Computed values

Formula & Space group & Method & ΔH$_{f}$ [eV/atom] \\
\hline
As$_{2}$SeS$_{2}$ & C2/m & r²SCAN+rVV10 & -0.12 \\
VBiPbO$_{5}$ & P-1 & r2SCAN & -1.95 \\